DFT results

Q: What does r2SCAN+U give for Mo2Fe2O10H3 [P-1, #2]?
A: The total magnetic moment per atom is 0.00 μB/atom.